Computed values

4H polytype of YScO3, relaxed to zero stress, P31c symmetry / r2SCAN+rVV10 (remark: not checked against measurements; the 4H hexagonal cell is probably only metastable; the 4H hexagonal cell's phonons weren't tested) / average length of the bonds to yttrium 2.290 Å / effective number of neighbours coordinating yttrium 5.7 / average length of the bonds to scandium 2.100 Å / effective number of neighbours coordinating scandium 5.7